rhombohedral Cr2Ti2HfN5 (R3m), +2.4% biaxial (0001) strain at constant perpendicular cell length / DFT-r2SCAN / avg. NN distance r_NN: 2.152 angstrom / shortest bond length from Hf to its first coordination sphere: 2.218 angstrom / distance from Hf to its farthest first-shell neighbor: 2.220 angstrom
hexagonal NpBr3 (P6_3/m), +2.4% biaxial (0001) strain at constant perpendicular cell length / DFT-PBEsol / avg. NN distance r_NN: 3.013 angstrom / shortest bond length from Br to its first coordination sphere: 3.013 angstrom / distance from Br to its farthest first-shell neighbor: 3.610 angstrom
cubic SnCoMnHf (F-43m), with the lattice vectors of TiMnCoSn / DFT-r2SCAN / avg. NN distance r_NN: 2.608 angstrom / mean distance between the hafnium site and the 8 closest atoms: 2.608 angstrom
zinc-blende GaN (F-43m), +1.6% uniaxial strain along [110], other dimensions held / DFT-HSE06 / avg. NN distance r_NN: 1.953 angstrom / shortest bond length from N to its first coordination sphere: 1.953 angstrom / distance from N to its farthest first-shell neighbor: 1.963 angstrom
rhombohedral CrKF6 (R-3), magnetic ordering: UUD / DFT-PBEsol / avg. NN distance r_NN: 1.905 angstrom
monoclinic Ag2SiTe3 (Cm), [100]–[010] shear strain: +4.5% / DFT-r2SCAN / avg. NN distance r_NN: 2.597 angstrom / shortest bond length from Te to its first coordination sphere: 2.475 angstrom / distance from Te to its farthest first-shell neighbor: 2.998 angstrom
Sc4Ag4Te7Se (R3m), on the lattice of Sc4In4Te7Se / DFT-PBEsol / avg. NN distance r_NN: 2.774 angstrom / mean distance between the silver site and the 6 closest atoms: 3.067 angstrom
monoclinic Mo3Ti4 (Cm), +2% biaxial (010) strain at constant perpendicular cell length / DFT-r2SCAN / avg. NN distance r_NN: 2.675 angstrom / shortest bond length from Mo to its first coordination sphere: 2.598 angstrom / distance from Mo to its farthest first-shell neighbor: 3.444 angstrom
trigonal NpH3 (P-3m1), +3.6% biaxial (0001) strain at constant perpendicular cell length / DFT-PBEsol / avg. NN distance r_NN: 2.072 angstrom / shortest bond length from H to its first coordination sphere: 1.980 angstrom / distance from H to its farthest first-shell neighbor: 2.507 angstrom
trigonal NiLaO6Br (P312), magnetic ordering: 120° spiral / DFT-PBEsol / avg. NN distance r_NN: 1.916 angstrom
monoclinic Nb2O5 (C2/m), [100]–[010] shear strain: +1.12% / DFT-HSE06 / avg. NN distance r_NN: 1.843 angstrom / shortest bond length from Nb to its first coordination sphere: 1.805 angstrom / distance from Nb to its farthest first-shell neighbor: 2.121 angstrom
Nb10Sn7 (P-31m), on the lattice of Nb10Pb7 / DFT-r2SCAN / avg. NN distance r_NN: 2.882 angstrom / average Sn-site bond length (first coordination sphere): 3.131 angstrom
tetragonal CoW8 (I4/mmm), with the lattice vectors of V8Co / DFT-r2SCAN / avg. NN distance r_NN: 2.526 angstrom / mean distance between the tungsten site and the 14 closest atoms: 2.726 angstrom
Ba3Ag2Sb4 (C2/m), +1.5% shear strain between [001] and [010] / DFT-r2SCAN / avg. NN distance r_NN: 3.033 angstrom / shortest bond length from Ba to its first coordination sphere: 3.570 angstrom / distance from Ba to its farthest first-shell neighbor: 3.853 angstrom
tetragonal PbCo2V (I4/mmm), with the lattice vectors of VCo2Ge / DFT-PBEsol / avg. NN distance r_NN: 2.465 angstrom / mean distance between the lead site and the 8 closest atoms: 2.465 angstrom
rhombohedral BiLiO3 (R3c), with the lattice vectors of LiNbO3 / DFT-PBEsol / avg. NN distance r_NN: 1.944 angstrom / mean distance between the bismuth site and the 6 closest atoms: 2.093 angstrom
Ba3SrNb2O9 (P-3m1), +2.4% uniaxial strain along [11-20], other dimensions held / DFT-r2SCAN / avg. NN distance r_NN: 2.174 angstrom / shortest bond length from Nb to its first coordination sphere: 1.889 angstrom / distance from Nb to its farthest first-shell neighbor: 1.900 angstrom
FeAsO4 (C2), on the lattice of FePO4 / DFT-PBEsol / avg. NN distance r_NN: 1.733 angstrom / mean distance between the arsenic site and the 4 closest atoms: 1.709 angstrom
rhombohedral AsSe2 (R-3m), with the lattice vectors of SbSe2 / r2SCAN+D3(BJ) / avg. NN distance r_NN: 2.676 angstrom / mean distance between the arsenic site and the 6 closest atoms: 2.676 angstrom
TaCu8 (I4/mmm), on the lattice of TaCo8 / DFT-PBEsol / avg. NN distance r_NN: 2.437 angstrom / mean distance between the copper site and the 12 closest atoms: 2.491 angstrom
orthorhombic ReVMo2Te8 (Imm2), +2% biaxial (010) strain at constant perpendicular cell length / r2SCAN+rVV10 / avg. NN distance r_NN: 2.717 angstrom / shortest bond length from Re to its first coordination sphere: 2.700 angstrom / distance from Re to its farthest first-shell neighbor: 2.709 angstrom
tetragonal ordered Hf0.2Zr0.8N (I4/mmm), +2.4% biaxial (001) strain at constant perpendicular cell length / DFT-r2SCAN / avg. NN distance r_NN: 2.278 angstrom / shortest bond length from N to its first coordination sphere: 2.244 angstrom / distance from N to its farthest first-shell neighbor: 2.339 angstrom
tetragonal GaMoHf4 (P4/mcc), with the lattice vectors of Hf4FeGa / DFT-r2SCAN / avg. NN distance r_NN: 2.774 angstrom / mean distance between the molybdenum site and the 10 closest atoms: 2.774 angstrom
cubic Ta2PbKO6 (Fm-3m), [110] axis strained by +2%, remaining dimensions unchanged / DFT-r2SCAN / avg. NN distance r_NN: 2.187 angstrom / shortest bond length from Pb to its first coordination sphere: 2.846 angstrom / distance from Pb to its farthest first-shell neighbor: 2.903 angstrom
rhombohedral Sn4SSe2Te (R3m), with the lattice vectors of Ge4SSe2Te / DFT-r2SCAN / avg. NN distance r_NN: 2.869 angstrom
monoclinic Zn2MgCa3N2Sb2 (Pm), with the lattice vectors of Ca3MgZn2N2As2 / DFT-r2SCAN / avg. NN distance r_NN: 2.190 angstrom / mean distance between the antimony site and the 2 closest atoms: 2.515 angstrom
CdSnO2 (I-42d), on the lattice of CdZnO2 / DFT-r2SCAN / avg. NN distance r_NN: 2.077 angstrom / mean distance between the tin site and the 4 closest atoms: 2.069 angstrom
In5GaAlP7 (R3m), +2.4% biaxial strain in the (0001) plane, other dimensions held / DFT-r2SCAN / avg. NN distance r_NN: 2.506 angstrom / shortest bond length from Al to its first coordination sphere: 2.373 angstrom / distance from Al to its farthest first-shell neighbor: 2.510 angstrom
orthorhombic Ni5Ru3 (Cmmm), with the lattice vectors of Fe3Ni5 / DFT-PBEsol / avg. NN distance r_NN: 2.456 angstrom / mean distance between the ruthenium site and the 12 closest atoms: 2.476 angstrom
hexagonal Fe3W2As (P6_3/mmc), with the lattice vectors of W2Fe3P / DFT-PBEsol / avg. NN distance r_NN: 2.398 angstrom / mean distance between the arsenic site and the 6 closest atoms: 2.306 angstrom
rhombohedral GaIn4N4Sb (R3m), with the lattice vectors of In4AlN4Sb / r2SCAN+rVV10 / avg. NN distance r_NN: 2.154 angstrom / mean distance between the gallium site and the 4 closest atoms: 2.002 angstrom
monoclinic SnGeS2Se2 (Cm), +2% biaxial (100) strain at constant perpendicular cell length / HSE06+D3 / avg. NN distance r_NN: 2.514 angstrom / shortest bond length from Ge to its first coordination sphere: 2.452 angstrom / distance from Ge to its farthest first-shell neighbor: 2.567 angstrom